First-principles data

* amorphous Si₂N₂O surface bearing 1.7 NH₂, 3.4 OH and 3.4 NH nm⁻², surface N atom (bonded to 2 H and 2 Si; donating an H bond to N, donating an H bond to O, donating an H bond to S; 2.1 Å below the adsorbate-free surface's top heavy atom) beside reacted MeSO3H (split into CH3O3S (with no bond to the surface) and H (on N)), adsorption density 0.85 nm⁻²: r2SCAN on r2SCAN+rVV10 geometries (remark: one small patch, and a learned potential made the glass; the surface is metastable, as it has a lower form; other products may be lower) Bader charge of N (ground state) -1.88 e, Bader charge of N (with the core hole, counting its charge) -1.60 e
* OH-terminated bixbyite In₂O₃(111) with a bridging OH density of 3.4 nm⁻², N atom (in C6H18N3Sn; bonded to 2 C and Sn, and to In of the surface; one of 2 alike) of the adsorbed product of the step O-H* + Sn(NMe2)4 → O-Sn(NMe2)3* + HNMe2, adsorption density 0.56 nm⁻²: r2SCAN on r2SCAN+rVV10 geometries (remark: the product may have lower forms) Bader charge of N (ground state) -1.23 e, Bader charge of N (with the core hole, counting its charge) -1.18 e, adsorbate's gain of Bader electrons with the core hole (which overstates the charge transfer) 0.25